Compound, System, Functional, Remark, Result
In-Ga-O in the amorphous phase (In:Ga at. ratio 2:1), "O atom (bonded to 4 In at 2.12 to 2.25 Å), defect-free, quenched sample 4", HSE06 on r²SCAN geometries, "such values missed their lab check; a learned potential made the glass; the sign means little, as η is near 1", C_Q (e²qQ/h) of ¹⁷O -2.67 MHz
the reaction CNH2* → NH2* + C* on Si/Ti-terminated Ti5Si3(0001), -, r²SCAN+rVV10//rev-vdW-DF2, "the same calculation in rev-vdW-DF2 missed its lab check; run without spin, with rev-vdW-DF2's change with spin added; the program warned about an electronic state; a lower path, on which other bonds change too, may exist", "ETS − EIS, with the adsorbed reactant as initial state 1.27 eV"
m-ZrO₂, "cadmium dopant on a zirconium site, charge -1, spin 1/2, about C1 symmetry, nucleus: O with 2 Zr at 2.10 to 2.15 Å, 1 O at 2.39 Å and 1 Cd at 2.48 Å, with the most spin", PBEsol on HSE06 geometries, this charge is never the stable one, ¹⁷O hyperfine coupling (Axx + Ayy + Azz)/3 -22.7 MHz; anisotropic ¹⁷O hyperfine coupling constant b (A∥ = a + 2b) -81.7 MHz; eQV_zz/h at the ¹⁷O nucleus -9.32 MHz; Voronoi atomic spin population ρ 0.540 electrons
reaction Ru(C2H5)Cp(CO)2* → RuCp(CO)2* + C2H5* on Ru(0001) precovered with 5.0 O per nm², 1.59 nm² cell, r²SCAN+rVV10//rev-vdW-DF2, "the same calculation in rev-vdW-DF2 missed its lab check on clean surfaces' barriers; the barrier may be too high, as the path starts above the reactants' lowest state", "ETS − EIS, with the adsorbed reactant as initial state 0.74 eV"